SnIrRuTi (I-4m2), Zn_Sn, site fraction 1/8; DFT (PBEsol); energy of substitution 0.03 eV
Ti2ZrMoC4 (R3m); PET-OMAD-S (machine-learned potential); stiffness matrix element C44 186.4 GPa; Hill-averaged Poisson ratio 0.234; longitudinal wave velocity of the polycrystalline aggregate 8.551 km s⁻¹; isotropic aggregate V_S 5.039 km s⁻¹; elastic Debye temperature θ_D 756.9 K
YTaN2 (R-3m); PET-OMat-S (machine-learned potential); lowest zone-centre optic mode frequency (negative when imaginary) 118.4 cm^-1
Ca3BaSb2O (I4mm); hybrid DFT (HSE06); formation enthalpy -1.75 eV per atom
Ni2CoMo, thin (001)-oriented layer, thickness ≈ 8 Å, indexed as {0001} in the underlying hexagonal cell, Pt substituted for the outermost Co; DFT (PBEsol); work function Φ 5.36 eV
In2AgAuPd (P3m1); DFT (r2SCAN); average DOS within approximately ±0.4 eV of the Fermi level 0.371 states/eV per atom
FeRb2F5 (P4/mmm); HLE16 (remark: not the ground state); maximum local spin moment 4.159 μB; vs measured: FeRb2F5 (Pnma): ordered moment 3.4 μB (for Fe, extrapolated to low temperature, non-collinear, neutron diffraction)
CsRbPtC2 (P3m1), (11-20) surface, 5.5 Å film; MACE-MPA-0 (machine-learned potential); surface energy 0.13 J/m²
IrMgGe (P-62m); MS0 (remark: doubtful); average DOS within approximately ±0.2 eV of the Fermi level 0.343 states/eV per atom
Nb5Zr3C4N4 (P1), neutral V_Zr (next to 4 C and 2 N), 32-atom simulation cell, with respect to the elemental phases; hybrid DFT (HSE06) (remark: doubtful: it includes the strain energy of another functional's geometry); formation enthalpy 5.76 eV
Mo4W4Nb3 (C2/m), (100) surface plane, 14.3 Å thick film; hybrid DFT (HSE06); work function Φ 4.37 eV
Sb2SeTe2, free-standing 2D crystal; hybrid DFT (HSE06); calculated widest band gap in the vicinity of the Fermi level 0.927 eV; calculated occupied-unoccupied gap 0.927 eV
Bi3Pt4SbSe4 (Cm); DFT (r2SCAN); average nearest-neighbor distance around Sb (CN = 4) 2.662 Å; average nearest-neighbor distance around Bi (CN = 4) 2.766 Å
Sn2InPd2Au (P-3m1), (10-10) surface plane, 11.9 Å thick film; hybrid DFT (HSE06); average DOS within approximately ±0.2 eV of the Fermi level 0.337 states/eV per atom
FeSr2BaO5, thin (010)-oriented layer, about 12 Å thick, orientation given in the ordered crystal's axes, with sulfur in place of the outermost oxygen; DFT (PBEsol); total magnetic moment per atom 0.44 μB per atom
YCuMnTe3 (Cmcm), Fe substituting for Mn, 1 in 6; SevenNet-l3i5 (machine-learned potential) (remark: doubtful: it includes the strain energy of another functional's geometry); energy of substitution 0.66 eV
Ta3Mo5 (I4mm); EAM (force field); stiffness matrix element C44 103.5 GPa; Hill-averaged Poisson ratio 0.316; longitudinal wave velocity of the polycrystalline aggregate 5.336 km s⁻¹; isotropic aggregate V_S 2.766 km s⁻¹; elastic Debye temperature θ_D 363.1 K
RuCr4, thin (100)-oriented layer, ~10 Å thick ({210} of the parent cubic lattice), outermost Cr replaced by W; hybrid DFT (HSE06); work function Φ 4.23 eV
ScIn6GaN8 (C2/m), neutral N vacancy (site 3 of 4), 32-atom cell; BEEF-vdW; calculated occupied-unoccupied gap 0.000 eV
Zr3Hf2SSe9 (Cm); r2SCAN+rVV10 (remark: doubtful: it includes the strain energy of another functional's geometry); energy of mixing ΔE_mix (reference states: Hf5SSe9 and Zr5SSe9, both in space group Cm) 0.117 meV per atom
NpLiNa3O5 (Cm); MACE-MPA-0 (machine-learned potential); formation enthalpy -2.40 eV per atom
Ga3NiRh2 (P4/mmm), Al_Ga (14-fold site), site fraction 1/12; DFT (PBEsol); energy of substitution -0.65 eV
Pd2Co3Fe5 (P4/mmm), (110) surface plane, 7.7 Å thick film; DFT (r2SCAN); surface energy 2.24 J/m²
TaVSi (P-62m), neutral V-on-Si antisite (6-fold site), 27-atom cell, from the pure elements; MACE-MPA-0 (machine-learned potential); formation enthalpy 2.77 eV
RuCr3V3Mn (Pmmm); DFT (r2SCAN) (remark: doubtful: a missing or small moment may come from starting with too little spin, or none); average DOS within approximately ±0.4 eV of the Fermi level 0.667 states/eV per atom; G_VRH 124.8 GPa; Young's modulus (Voigt–Reuss–Hill average) 322.9 GPa
Ge3Sb2Se2Te4 (Cm), neutral Ge vacancy (site 1 of 3), 33-atom cell, from the pure elements; PET-OMat-S (machine-learned potential) (remark: doubtful: it includes the strain energy of another functional's geometry); formation enthalpy 0.37 eV
TaWMo2Co12 (P-6m2), V substituting for Mo, 1 in 6; DFT (PBEsol); average DOS within approximately ±0.4 eV of the Fermi level 0.912 states/eV per atom; spin polarization ratio near the Fermi energy -1.50 %; cell spin magnetic moment 4.36 μB; maximum local spin moment 0.199 μB
CrCuBaTe3 (P2_1/m), neutral V_Ba, 24-atom simulation cell, with respect to the elemental phases; BEEF-vdW (remark: doubtful: it includes the strain energy of another functional's geometry); formation enthalpy 3.63 eV
tribarium tungstate (P2_1/c); DFT (PBEsol); bulk modulus K 105 GPa
TaRh3, (111) film, about 11 Å thick, with Pd for the outermost Rh; DFT (PBEsol); ⟨d_NN⟩ 2.651 Å; thickness d from the bottommost to the topmost atom 8.995 Å; separation between a replacement atom and the closest atom in the rest of the thin film 2.712 Å
CoUP2 (P4/nmm), (100) surface plane, 7.3 Å thick film; BEEF-vdW (remark: doubtful); work function Φ 4.23 eV
TiSn2PtSe8 (P2/m), neutral Se vacancy (next to 2 Sn and 1 Ti), 24-atom cell; r2SCAN+rVV10; average DOS within approximately ±0.4 eV of the Fermi level 0.177 states/eV per atom